Relaxed structures from a DFT study of interstitial H near the interface of SiO2 on GaN(1-100)

They can include metastable forms and reference structures, such as a clean host or a free molecule. Learned potentials proposed many of the starting structures, and made any amorphous part.

A periodic cell (Ga80H5N80O70Si35, charge -1), relaxed in r2SCAN:
270
Lattice="12.7344 0 0 0 10.3688 0 -0.7418 0.9081 25.2844" pbc="T T T"
N 10.893 4.709 0.414
Ga 10.903 2.742 0.594
N 4.568 4.857 0.619
Ga 10.933 7.951 0.639
Ga 1.387 8.062 0.623
N 1.458 10.052 0.629
Ga 1.401 2.813 0.695
N 7.709 4.631 0.697
N 1.393 4.766 0.674
Ga 7.737 8.035 0.689
N 10.845 9.907 0.661
Ga 4.589 2.902 0.796
Ga 4.545 8.076 0.801
N 4.613 10.03 0.834
Ga 7.727 2.721 0.945
N 7.69 10.003 0.909
Ga 12.513 0.254 1.505
Ga 9.337 5.38 1.533
Ga 12.475 5.442 1.466
N 12.508 2.204 1.584
Ga 6.165 5.445 1.64
Ga 2.97 5.499 1.59
N 9.342 7.328 1.625
N 12.54 7.392 1.601
Ga 9.34 0.227 1.725
Ga 2.983 0.301 1.701
N 9.4 2.172 1.727
N 2.981 2.253 1.692
N 2.919 7.438 1.684
N 6.158 7.388 1.684
Ga 6.141 0.285 1.836
N 6.106 2.225 1.835
Ga 12.511 2.843 3.419
N 2.974 4.83 3.437
N 9.35 4.793 3.416
N 12.507 4.804 3.353
Ga 12.529 8.025 3.429
N 12.527 9.989 3.387
Ga 9.373 2.841 3.518
Ga 2.969 2.875 3.506
N 6.154 4.822 3.49
Ga 2.943 8.044 3.507
Ga 6.16 8.018 3.519
Ga 9.352 7.987 3.46
N 9.351 9.946 3.53
N 2.968 10.001 3.511
Ga 6.149 2.873 3.605
N 6.149 9.967 3.613
Ga 1.355 5.448 4.34
Ga 10.946 5.438 4.345
Ga 10.962 0.242 4.383
Ga 1.353 0.269 4.376
N 1.359 2.226 4.385
N 7.776 2.206 4.449
N 10.961 2.199 4.415
Ga 7.771 5.441 4.385
Ga 4.551 5.463 4.399
N 1.356 7.399 4.419
N 4.543 7.407 4.428
N 7.764 7.385 4.42
N 10.955 7.387 4.394
Ga 7.77 0.246 4.453
Ga 4.543 0.267 4.462
N 4.54 2.222 4.463
Ga 10.945 2.85 6.239
Ga 1.37 2.857 6.222
N 1.372 4.812 6.196
N 4.569 4.815 6.239
N 7.768 4.804 6.231
N 10.942 4.806 6.201
Ga 10.957 8.028 6.235
N 1.373 9.994 6.219
N 10.955 9.982 6.227
Ga 4.561 2.862 6.276
Ga 7.772 2.851 6.271
Ga 1.375 8.038 6.253
Ga 4.553 8.037 6.268
Ga 7.762 8.028 6.257
N 4.552 9.987 6.279
N 7.763 9.98 6.278
N 2.959 2.216 7.149
Ga 12.523 5.448 7.147
Ga 2.964 5.452 7.14
Ga -0.202 0.257 7.16
Ga 2.954 0.261 7.166
N -0.209 2.213 7.158
N 6.171 2.214 7.168
N 9.362 2.212 7.185
Ga 6.173 5.446 7.155
Ga 9.361 5.44 7.155
N -0.196 7.399 7.204
N 2.959 7.404 7.202
N 6.154 7.396 7.171
N 9.367 7.391 7.158
Ga 6.157 10.625 7.166
Ga 9.367 10.624 7.159
Ga -0.212 2.859 8.984
Ga 2.98 2.856 8.972
Ga 6.181 2.856 8.999
Ga 9.351 2.853 9.026
N -0.211 4.816 8.991
N 2.978 4.814 8.973
N 6.186 4.808 8.995
N 9.36 4.803 8.999
Ga 6.15 8.03 9.012
Ga 9.373 8.034 8.989
N -0.198 9.988 8.992
N 2.966 9.989 8.992
N 6.154 9.981 8.986
N 9.36 9.99 8.99
Ga -0.174 8.039 9.057
Ga 2.968 8.044 9.059
N 1.385 2.199 9.853
N 4.583 2.202 9.873
N 10.945 2.224 9.941
Ga 1.39 5.48 9.896
Ga 4.582 5.453 9.894
N 7.771 7.372 9.865
N 10.956 7.389 9.945
Ga 1.389 10.604 9.938
Ga 4.561 10.609 9.914
Ga 7.746 10.637 9.882
Ga 10.952 10.633 9.909
N 7.754 2.225 9.96
Ga 7.778 5.42 9.952
Ga 10.935 5.435 9.953
N 4.558 7.403 9.984
N 1.408 7.424 10.071
Ga 1.411 2.895 11.629
Ga 4.587 2.855 11.682
N 4.597 4.812 11.7
N 1.393 4.858 11.698
Ga 7.774 8.036 11.658
N 4.542 9.966 11.726
N 7.732 9.984 11.675
N 10.954 9.982 11.721
Ga 7.731 2.845 11.83
Ga 10.957 2.874 11.781
N 7.802 4.785 11.809
N 10.918 4.821 11.806
Ga 10.954 8.034 11.766
N 1.395 9.964 11.76
Ga 4.582 8.03 11.858
Ga 1.427 8.044 12.011
N 2.979 2.238 12.514
N -0.138 2.186 12.597
N 6.255 7.327 12.622
Ga 9.333 10.599 12.599
N 6.119 2.134 12.738
N 9.36 2.163 12.651
Ga -0.188 5.426 12.709
Ga 3.002 5.441 12.653
Ga 6.17 5.362 12.713
N 9.326 7.433 12.654
Ga 6.145 10.546 12.671
Ga -0.193 10.585 12.69
Ga 2.977 10.629 12.728
Ga 9.353 5.45 12.838
N -0.243 7.371 12.873
N 3.096 7.393 13.096
H 9.388 2.437 13.637
O 2.978 4.464 14.143
Si 0.094 2.844 14.208
Si 2.945 2.88 14.159
O -0.064 4.431 14.209
O 6.119 4.35 14.242
O 6.072 9.535 14.186
O 9.153 9.789 14.19
H 2.909 10.28 14.202
Si 6.357 7.966 14.272
Si 9.21 8.194 14.265
O -0.255 9.659 14.261
Si 5.821 2.781 14.384
Si 12.147 8.109 14.488
O 9.418 5.032 14.612
O 1.544 2.336 14.756
O 4.306 2.349 14.826
O 5.187 7.065 14.935
Si 3.609 7.497 14.913
O 7.822 7.609 14.893
O 10.607 7.767 14.932
O 11.674 2.122 15.049
O 6.665 1.963 15.461
O 0.189 7.386 15.683
O 3.659 8.906 15.724
O 2.794 6.437 15.804
Si 9.426 4.653 16.186
O 8.318 3.535 16.465
Si 11.534 2.551 16.607
O 10.838 3.992 16.641
Si 7.375 2.313 16.873
O 8.202 0.984 17.228
O 10.786 1.316 17.265
O 0.248 2.701 17.292
O 9.182 5.796 17.305
Si -0.025 7.491 17.308
Si 2.68 6.369 17.437
Si 3.794 9.132 17.37
O 0.142 9.064 17.621
O 2.555 10.14 17.66
O 1.133 6.521 17.876
O 11.318 7.027 17.931
O 3.23 4.986 18.042
O 3.537 7.629 17.975
O 5.157 9.649 18.036
O 6.461 2.743 18.116
Si 9.508 0.933 18.153
Si 1.23 9.83 18.537
Si 9.96 6.451 18.573
O 9.809 9.852 18.735
Si 0.455 2.402 18.874
O 0.62 0.825 19.125
O 8.926 7.505 19.182
O 9.382 2.077 19.313
O 4.298 3.019 19.402
O 1.725 3.208 19.352
Si 3.082 4.035 19.354
O 7.32 9.583 19.473
Si 5.803 2.493 19.589
O 11.89 2.93 19.672
O 1.577 8.797 19.712
Si 8.764 9.023 19.684
Si 5.58 9.761 19.694
O 10.379 5.547 19.881
O 5.841 0.997 20.075
O 3.881 9.927 20.305
Si 10.559 2.373 20.395
H 5.646 8.507 20.472
O 3.015 4.89 20.715
O 6.524 3.396 20.753
Si 2.791 8.887 20.794
O 3.445 7.43 21.006
O 10.941 0.974 21.069
O 8.148 5.399 21.197
O 5.455 5.772 21.19
O 9.415 9.158 21.197
Si 9.734 5.08 21.299
O 10.024 3.49 21.432
Si 6.69 4.784 21.535
Si 3.873 5.993 21.488
O 12.01 8.977 21.818
Si 10.691 9.933 21.81
O 1.974 9.186 22.16
O 10.348 5.749 22.694
Si 0.526 9.294 22.822
O 3.488 5.82 23.08
O 6.676 4.696 23.171
O 0.253 10.879 23.178
O 10.495 10.389 23.353
O 8.2 11.074 23.837
O 2.605 0.9 23.861
O 5.415 11.084 23.902
O 8.272 6.616 23.952
Si 9.879 6.463 24.081
O 5.628 6.854 24.142
Si 6.891 5.873 24.24
O 0.517 8.426 24.191
Si 9.738 1.047 24.291
Si 1.075 1.301 24.279
Si 4.031 6.648 24.341
O 10.096 2.611 24.369
O 0.779 2.868 24.383
O 10.45 7.915 24.377
Si 6.846 1.193 24.546
Si 4.013 1.315 24.498
O 4.059 2.911 24.544
O 3.459 8.123 24.524
H 7.058 8.75 24.467
O 6.932 2.765 24.671
H 0.683 6.014 24.992

A periodic cell (Ga80H5N80O70Si35, charge +1), relaxed in r2SCAN:
270
Lattice="12.7344 0 0 0 10.3688 0 -0.7418 0.9081 25.2844" pbc="T T T"
N 10.899 4.731 0.404
Ga 10.916 2.769 0.608
N 4.582 4.859 0.618
Ga 1.4 8.049 0.606
N 10.856 9.903 0.627
N 1.465 10.043 0.602
Ga 1.41 2.815 0.68
N 7.72 4.624 0.683
N 1.402 4.764 0.661
Ga 10.943 7.931 0.662
Ga 7.745 8.015 0.699
Ga 4.599 2.905 0.791
Ga 4.548 8.068 0.801
N 4.623 10.026 0.81
Ga 7.75 2.719 0.925
N 7.707 9.996 0.879
Ga 12.547 0.257 1.524
Ga 9.342 5.375 1.546
Ga 12.495 5.436 1.476
N 12.515 2.203 1.567
Ga 6.174 5.435 1.649
Ga 2.974 5.491 1.594
N 9.344 7.328 1.619
N 12.554 7.39 1.586
Ga 9.353 0.24 1.729
Ga 2.989 0.295 1.695
N 2.991 2.245 1.666
N 9.416 2.175 1.716
N 2.925 7.433 1.669
N 6.171 7.384 1.666
Ga 6.139 0.281 1.839
N 6.132 2.217 1.803
N 12.509 4.797 3.343
Ga 12.517 2.837 3.421
N 2.977 4.819 3.425
N 9.353 4.787 3.408
Ga 12.537 8.015 3.432
N 12.531 9.98 3.373
Ga 9.378 2.837 3.525
Ga 2.974 2.865 3.497
N 6.159 4.811 3.481
Ga 2.946 8.034 3.504
Ga 6.164 8.007 3.522
Ga 9.355 7.98 3.472
N 9.357 9.94 3.509
N 2.972 9.992 3.492
Ga 6.16 2.862 3.594
N 6.156 9.958 3.596
Ga 1.359 5.438 4.341
Ga 10.951 5.429 4.349
Ga 10.967 0.235 4.386
Ga 1.361 0.259 4.377
N 1.364 2.214 4.368
N 4.548 2.211 4.439
N 7.781 2.196 4.435
N 10.966 2.19 4.403
Ga 7.772 5.431 4.391
Ga 4.552 5.45 4.399
N 1.361 7.389 4.408
N 4.548 7.396 4.413
N 7.767 7.376 4.412
N 10.96 7.379 4.382
Ga 7.775 0.239 4.455
Ga 4.545 0.257 4.459
Ga 1.368 2.843 6.217
Ga 10.945 2.837 6.239
N 1.367 4.798 6.184
N 4.563 4.802 6.229
N 7.766 4.792 6.223
N 10.94 4.793 6.192
Ga 10.959 8.015 6.237
N 1.371 9.98 6.207
N 10.953 9.969 6.216
Ga 4.558 2.849 6.267
Ga 7.77 2.839 6.269
Ga 1.374 8.024 6.253
Ga 4.551 8.024 6.266
Ga 7.761 8.016 6.261
N 4.55 9.974 6.265
N 7.763 9.968 6.267
N -0.21 2.197 7.147
N 2.956 2.201 7.135
Ga 2.955 5.438 7.137
Ga 12.521 5.432 7.147
N 6.166 2.201 7.154
N 9.36 2.198 7.174
Ga 6.168 5.433 7.151
Ga 9.36 5.427 7.154
N -0.196 7.384 7.197
N 2.957 7.39 7.194
N 6.152 7.383 7.161
N 9.368 7.378 7.15
Ga -0.203 10.611 7.159
Ga 2.952 10.616 7.162
Ga 6.154 10.613 7.162
Ga 9.366 10.611 7.159
Ga -0.222 2.84 8.98
Ga 2.962 2.841 8.964
Ga 6.168 2.845 8.99
Ga 9.345 2.838 9.021
N -0.219 4.796 8.983
N 2.956 4.798 8.964
N 6.173 4.797 8.985
N 9.355 4.788 8.99
Ga 6.145 8.02 9.007
Ga 9.373 8.02 8.988
N -0.204 9.969 8.985
N 2.957 9.974 8.985
N 6.147 9.969 8.978
N 9.355 9.975 8.984
Ga -0.178 8.021 9.058
Ga 2.958 8.029 9.058
N 1.372 2.18 9.852
N 4.567 2.188 9.857
N 7.743 2.215 9.946
N 10.935 2.203 9.935
Ga 4.56 5.444 9.874
Ga 7.771 5.41 9.935
Ga 10.932 5.416 9.949
Ga 1.372 5.458 9.906
N 7.767 7.362 9.856
N 10.955 7.37 9.946
Ga 1.38 10.584 9.936
Ga 4.552 10.597 9.907
Ga 7.74 10.628 9.875
Ga 10.948 10.613 9.91
N 4.552 7.394 9.975
N 1.402 7.403 10.074
Ga 1.377 2.873 11.633
Ga 7.774 8.037 11.644
Ga 4.552 2.848 11.66
N 1.361 4.835 11.713
N 4.562 4.806 11.674
N 4.532 9.962 11.724
N 7.723 9.982 11.671
N 10.949 9.956 11.722
Ga 7.713 2.837 11.813
Ga 10.941 2.852 11.775
N 7.788 4.779 11.793
N 10.907 4.799 11.798
Ga 4.575 8.028 11.845
Ga 10.958 8.008 11.772
N 1.385 9.936 11.756
Ga 1.412 8.017 12.017
N 2.95 2.23 12.514
N -0.164 2.15 12.606
N 9.338 2.151 12.639
N 6.251 7.337 12.608
N 9.322 7.424 12.648
Ga 9.326 10.586 12.594
N 6.089 2.143 12.717
Ga -0.213 5.374 12.748
Ga 2.983 5.415 12.652
Ga 6.147 5.381 12.651
Ga -0.202 10.549 12.693
Ga 6.134 10.549 12.665
Ga 2.961 10.618 12.718
Ga 9.344 5.444 12.807
N -0.242 7.327 12.907
N 3.1 7.372 13.107
H 9.368 2.426 13.624
Si 0.034 2.766 14.238
Si 2.891 2.866 14.159
O 5.992 4.412 14.182
O 2.882 4.453 14.155
O 6.094 9.541 14.189
O 9.164 9.779 14.191
H 2.883 10.283 14.193
Si 5.754 2.84 14.323
O -0.189 4.348 14.252
Si 6.374 7.969 14.256
Si 9.219 8.183 14.257
O -0.227 9.621 14.271
Si 12.15 8.08 14.515
O 9.471 5.039 14.585
O 1.504 2.299 14.776
O 4.27 2.355 14.817
O 5.21 7.082 14.949
Si 3.632 7.485 14.887
O 7.83 7.601 14.892
O 10.606 7.755 14.945
O 11.637 1.94 15.046
O 6.67 2.15 15.427
O 3.682 8.925 15.682
O 0.167 7.387 15.76
O 2.85 6.456 15.854
Si 9.359 4.726 16.158
O 7.901 4.142 16.506
Si 11.374 2.319 16.59
O 10.391 3.568 16.62
Si 7.272 2.707 16.812
O 8.254 1.484 17.132
O 0.054 2.738 17.24
O 9.595 5.902 17.246
Si 3.891 9.183 17.284
O 10.793 1.062 17.423
Si 0.097 7.6 17.377
Si 2.787 6.434 17.485
O 0.392 9.182 17.573
O 2.792 10.316 17.658
O 1.245 6.606 17.948
O 3.627 7.733 17.977
O 5.283 9.656 18
O 6.306 2.955 18.069
Si 9.367 1.091 18.185
O 3.427 5.118 18.169
O 11.48 7.305 18.197
Si 1.428 10.011 18.478
Si 10.119 6.548 18.622
Si 0.436 2.53 18.792
O 9.05 10.028 18.791
O 0.802 0.989 19.068
O 1.643 3.489 19.131
O 8.948 7.519 19.177
O 9.392 2.233 19.34
Si 3.11 4.037 19.34
O 4.148 2.81 19.371
Si 5.734 2.572 19.516
Si 5.617 9.87 19.594
O 11.936 2.975 19.719
O 1.814 9.029 19.682
Si 8.542 8.92 19.826
O 6.045 1.034 19.864
O 10.432 5.599 19.927
O 6.933 9.005 20.05
Si 10.601 2.418 20.401
O 4.304 9.575 20.523
O 6.371 3.441 20.74
O 3.158 4.675 20.818
Si 2.903 8.791 20.826
O 10.938 0.935 20.94
O 3.289 7.244 20.905
O 8.166 5.335 21.181
O 5.49 5.87 21.219
O 9.377 9.166 21.233
Si 9.769 5.085 21.32
O 10.098 3.5 21.487
Si 6.68 4.808 21.538
Si 3.887 5.908 21.516
Si 10.732 9.929 21.741
O 12.051 8.984 21.773
O 2.058 9.17 22.149
O 10.36 5.779 22.702
Si 0.58 9.286 22.793
O 3.504 5.816 23.102
O 0.274 10.867 23.14
O 6.66 4.689 23.171
H 8.183 10.186 23.259
O 10.463 10.433 23.265
O 8.184 11.043 23.726
O 2.608 0.93 23.829
O 8.267 6.618 23.92
O 5.414 11.094 23.862
Si 9.876 6.485 24.087
O 5.644 6.872 24.138
Si 6.893 5.874 24.238
O 0.537 8.423 24.156
Si 9.864 1.076 24.309
Si 1.072 1.303 24.263
O 10.069 2.64 24.346
O 10.405 7.965 24.349
O 0.75 2.863 24.36
Si 4.047 6.654 24.357
Si 4.005 1.322 24.494
O 4.125 2.912 24.537
O 3.477 8.133 24.506
H 7.105 8.789 24.454
Si 6.794 1.197 24.571
O 7.105 2.73 24.633
H 0.69 6.013 24.98

A periodic cell (Ga80H5N80O70Si35, net moment 1 μB), relaxed in r2SCAN:
270
Lattice="12.7344 0 0 0 10.3688 0 -0.7418 0.9081 25.2844" pbc="T T T"
N 10.898 4.696 0.416
Ga 10.909 2.723 0.597
N 4.576 4.833 0.633
Ga 1.396 8.034 0.611
N 10.856 9.882 0.649
N 1.468 10.024 0.604
Ga 1.408 2.786 0.69
N 7.716 4.602 0.7
N 1.4 4.739 0.672
Ga 10.936 7.928 0.654
Ga 7.742 8.008 0.697
Ga 4.597 2.875 0.807
Ga 4.554 8.053 0.811
N 4.626 10.007 0.833
N 7.702 9.977 0.907
Ga 7.736 2.691 0.95
Ga 12.524 0.229 1.5
Ga 9.341 5.354 1.547
Ga 12.485 5.415 1.473
N 12.515 2.179 1.577
Ga 2.971 5.472 1.6
N 9.346 7.303 1.63
N 12.552 7.367 1.592
Ga 9.352 0.203 1.728
Ga 2.99 0.273 1.697
N 9.41 2.147 1.73
N 2.986 2.224 1.688
Ga 6.174 5.418 1.657
N 2.924 7.413 1.679
N 6.165 7.361 1.69
Ga 6.152 0.258 1.843
N 6.116 2.197 1.838
Ga 12.513 2.813 3.418
N 2.974 4.8 3.439
N 9.351 4.765 3.421
N 12.507 4.776 3.352
Ga 12.534 7.997 3.428
N 12.531 9.961 3.378
Ga 2.97 2.845 3.508
Ga 9.376 2.812 3.525
N 6.155 4.792 3.498
Ga 2.944 8.015 3.508
Ga 6.162 7.99 3.528
Ga 9.354 7.96 3.469
N 9.355 9.918 3.53
N 2.969 9.972 3.505
Ga 6.152 2.843 3.613
N 6.152 9.939 3.616
Ga 1.354 5.419 4.343
Ga 10.948 5.409 4.349
Ga 1.355 0.239 4.376
Ga 10.966 0.212 4.385
N 1.359 2.195 4.383
N 10.965 2.17 4.415
Ga 4.55 5.433 4.406
Ga 7.772 5.412 4.394
N 1.358 7.37 4.418
N 4.543 7.378 4.429
N 7.766 7.356 4.426
N 10.96 7.358 4.393
Ga 4.543 0.238 4.463
Ga 7.774 0.217 4.459
N 4.54 2.192 4.463
N 7.779 2.177 4.452
Ga 1.364 2.825 6.222
Ga 10.943 2.818 6.241
N 1.365 4.78 6.196
N 4.56 4.785 6.244
N 7.764 4.774 6.236
N 10.939 4.774 6.203
Ga 10.958 7.997 6.238
N 1.369 9.962 6.218
N 10.953 9.951 6.228
Ga 4.554 2.831 6.279
Ga 7.769 2.82 6.276
Ga 1.372 8.007 6.255
Ga 4.548 8.007 6.272
Ga 7.761 7.999 6.263
N 7.761 9.95 6.282
N 4.547 9.957 6.279
Ga 2.952 5.421 7.142
N 2.951 2.184 7.151
N 6.164 2.184 7.169
N 9.359 2.18 7.187
N 12.521 2.179 7.161
Ga 6.167 5.416 7.156
Ga 9.359 5.409 7.158
Ga 12.519 5.415 7.151
N -0.198 7.367 7.209
N 2.954 7.373 7.207
N 6.15 7.366 7.173
N 9.368 7.361 7.161
Ga -0.205 10.593 7.163
Ga 2.948 10.598 7.167
Ga 6.152 10.595 7.168
Ga 9.366 10.593 7.163
Ga -0.224 2.822 8.987
Ga 2.96 2.824 8.973
Ga 6.167 2.828 8.998
Ga 9.345 2.821 9.026
N -0.22 4.779 8.995
N 2.954 4.782 8.976
N 6.171 4.78 8.996
N 9.354 4.771 9.001
Ga 6.144 8.003 9.012
Ga 9.372 8.003 8.992
N -0.204 9.952 8.996
N 2.955 9.957 8.996
N 6.146 9.953 8.99
N 9.355 9.958 8.995
Ga -0.179 8.003 9.062
Ga 2.956 8.012 9.063
N 1.369 2.163 9.866
N 4.565 2.172 9.869
N 10.934 2.186 9.947
Ga 1.37 5.441 9.914
Ga 4.558 5.427 9.88
Ga 7.77 5.393 9.94
N 7.766 7.345 9.865
Ga 1.379 10.567 9.943
Ga 4.55 10.58 9.914
Ga 7.739 10.61 9.88
Ga 10.947 10.595 9.916
N 7.742 2.197 9.957
Ga 10.931 5.399 9.956
N 4.55 7.377 9.986
N 10.954 7.353 9.956
N 1.401 7.386 10.086
Ga 1.376 2.856 11.643
Ga 4.551 2.832 11.668
N 1.36 4.818 11.724
N 4.561 4.789 11.684
Ga 7.774 8.02 11.651
N 4.531 9.945 11.734
N 10.948 9.939 11.732
N 7.723 9.965 11.68
Ga 7.714 2.82 11.819
Ga 10.941 2.835 11.785
N 7.787 4.762 11.801
N 10.907 4.782 11.808
Ga 10.958 7.99 11.779
N 1.385 9.919 11.767
Ga 4.574 8.01 11.852
Ga 1.411 7.999 12.023
N 2.95 2.213 12.525
N -0.164 2.133 12.62
N 6.251 7.32 12.617
Ga 9.326 10.569 12.601
N 6.089 2.126 12.724
N 9.337 2.134 12.65
Ga 2.983 5.399 12.66
Ga 6.147 5.364 12.658
N 9.322 7.407 12.657
Ga -0.203 10.532 12.701
Ga 6.134 10.532 12.672
Ga 2.96 10.601 12.727
Ga -0.214 5.355 12.758
Ga 9.343 5.425 12.815
N -0.243 7.308 12.915
N 3.1 7.354 13.117
H 9.365 2.409 13.635
Si 2.894 2.849 14.169
O 2.884 4.436 14.163
O 5.993 4.395 14.189
O 6.095 9.524 14.197
O 9.164 9.761 14.199
H 2.885 10.267 14.203
Si 0.035 2.746 14.252
Si 5.758 2.822 14.33
O -0.191 4.328 14.263
Si 6.374 7.951 14.264
Si 9.219 8.165 14.265
O -0.227 9.602 14.279
Si 12.152 8.061 14.522
O 9.468 5.017 14.591
O 1.507 2.285 14.789
O 4.274 2.34 14.827
Si 3.633 7.465 14.899
O 7.831 7.583 14.9
O 5.212 7.062 14.956
O 10.607 7.737 14.952
O 11.647 1.911 15.061
O 6.678 2.129 15.427
O 3.686 8.903 15.693
O 0.171 7.367 15.763
O 2.853 6.432 15.863
Si 9.361 4.699 16.165
O 7.901 4.118 16.512
Si 11.372 2.286 16.607
O 10.388 3.534 16.614
Si 7.275 2.68 16.819
O 8.26 1.461 17.134
O 9.607 5.872 17.249
O 0.044 2.712 17.265
Si 3.9 9.158 17.298
O 10.788 1.027 17.43
Si 0.1 7.582 17.383
Si 2.787 6.408 17.495
O 0.403 9.161 17.572
O 2.8 10.292 17.667
O 1.245 6.582 17.951
O 3.631 7.705 17.982
O 5.293 9.624 18.007
O 6.298 2.924 18.064
Si 9.364 1.067 18.204
O 3.42 5.088 18.176
O 11.479 7.289 18.192
H 6.401 6.097 18.285
Si 1.437 9.984 18.489
Si 10.118 6.533 18.627
Si 0.43 2.501 18.819
O 9.032 10.015 18.813
O 0.81 0.961 19.078
O 1.638 3.464 19.142
O 8.94 7.503 19.149
O 9.397 2.23 19.334
O 4.147 2.782 19.371
Si 3.108 4.008 19.354
Si 5.734 2.546 19.52
Si 5.631 9.838 19.609
O 1.822 8.995 19.682
O 11.935 2.933 19.752
O 6.046 1.009 19.86
O 10.439 5.59 19.931
Si 8.554 8.892 19.853
O 6.939 8.97 20.058
Si 10.586 2.384 20.428
O 4.308 9.541 20.52
O 6.375 3.428 20.728
O 3.158 4.643 20.829
Si 2.909 8.756 20.832
O 3.29 7.207 20.891
O 10.891 0.899 20.956
O 8.166 5.327 21.155
O 5.484 5.841 21.232
O 9.423 9.085 21.226
Si 9.767 5.073 21.323
O 10.085 3.488 21.489
Si 6.688 4.791 21.536
Si 3.883 5.88 21.529
O 12.062 8.975 21.78
Si 10.716 9.9 21.798
O 2.068 9.129 22.152
O 10.354 5.759 22.706
Si 0.587 9.277 22.794
O 3.48 5.799 23.108
O 0.323 10.866 23.116
O 6.696 4.668 23.161
O 10.537 10.417 23.313
O 2.636 0.884 23.849
O 8.218 11.038 23.827
O 8.272 6.591 23.943
O 5.435 11.07 23.892
Si 9.879 6.458 24.101
O 5.633 6.812 24.133
O 0.55 8.418 24.16
Si 9.752 1.029 24.289
Si 1.101 1.281 24.264
Si 6.9 5.84 24.25
O 10.1 2.594 24.367
O 0.792 2.845 24.37
Si 4.041 6.622 24.37
O 10.439 7.92 24.369
Si 6.868 1.166 24.549
Si 4.037 1.298 24.506
O 4.082 2.894 24.548
O 3.482 8.103 24.523
H 7.051 8.719 24.474
O 6.962 2.74 24.668
H 0.69 5.987 24.991
